DFT results

| formula | space group | case | method | remark | result |
|---|---|---|---|---|---|
| Ge₁₀Si₅C | P1, triclinic | neutral Ge vacancy (site 10 of 10), relative to the pure elements, supercell of 32 atoms | HSE06 | doubtful: it includes the strain energy of another functional's geometry | formation energy 2.62 eV |
| Ag4In4Se3S5 | P1 | - | PBEsol | - | heat of formation -0.40 eV atom⁻¹ |
| RuRhZnSn | F4̄3m, cubic | - | LDA | doubtful: it includes the strain energy of another functional's geometry | heat of formation -0.29 eV atom⁻¹ |
| FeCoNi₃ | P3m1, trigonal | substitutional Ru impurity at the Co site (next to 6 Co, 3 Fe and 3 Ni), doped with 25% ruthenium | r2SCAN | doubtful: the cells may be in different spin or electronic states, so their differences needn't come from the stated change | DOS near E_F (about ±0.4 eV) 0.985 states/eV per atom; spin polarisation of the electronic states near the Fermi level -57.56 %; net spin magnetization integrated over the cell 23.28 μB |
| TiWB₂ | Amm2, orthorhombic | (1 1 0) facet, 4.4 Å slab | r2SCAN | - | work function Φ 4.48 eV |
| TiIr₂RhAl₄ | R3̄m, rhombohedral | (112̄0) facet, 10.7 Å slab | r2SCAN | not the ground state | E_surf 1.73 J/m² |
| MgPd₂Cu | I4/mmm, tetragonal | substitutional Cd impurity at the Pd site (site 1 of 2), substitution level 1/16 | r2SCAN | - | lattice parameter a 4.138 angstrom; lattice parameter c 13.49 angstrom; average distance from the impurity site to the 8 nearest atoms 2.785 angstrom; atomic volume change ΔΩ/Ω_0 1.579 % |
| Ca₄Cu | Cc, monoclinic | substitutional Zn impurity at the Cu site, substitution level 1/6 | HSE06 | - | substitutional energy -0.30 eV |
| Rb₂Pd₃S₄ | Fddd, orthorhombic | - | r2SCAN+rVV10 | doubtful: it includes the strain energy of another functional's geometry | heat of formation -0.90 eV atom⁻¹ |
| Ba₂OFAt | C2/m, monoclinic | substitutional La impurity at the Ba site (5-fold site), substitution level 1/12 | HSE06 | doubtful: it includes the strain energy of another functional's geometry | substitutional energy 0.05 eV |
| SrIn₅ | Cmmm, orthorhombic | (1 0 0) facet, 4.7 Å slab | WC | - | work function Φ 3.29 eV |
| Bi2Ge3O9 | P63/m | - | LDA | doubtful: it includes the strain energy of another functional's geometry | heat of formation -1.79 eV atom⁻¹ |